Calculated properties

DFT-PBE run on ZnGaInO4 (R3m), uniaxial strain ε = +1.5% along [0001] finished: conduction-band effective mass = 0.19 m₀ [experiment: unstrained ZnGaInO4 (amorphous): electron mass 0.34 m_e]
DFT-PBE run on GaAlSc4N6 (C2/m) (remark: doubtful) finished: conduction-band effective mass = 0.38 m₀